Ir4As4Te3Se (R3) / vdW-DF2 / ΔE$_{mix}$ vs. P213 IrAsTe and P213 IrAsSe 14.36 meV per atom